Simulation summary

crystal	case	theory	average Bader charge of Ti [e]	average Bader charge of Hf [e]	average Bader charge of O [e]
orthorhombic antipolar HfO2 (space group No. 61, Pbca) containing titanium on 12.5% of its cation sites	coherent with the (001) plane of the polar phase at +2% biaxial strain, in its own most stable orientation, one SQS supercell (Hf28Ti4O64)	r²SCAN+rVV10	2.35	2.73	-1.34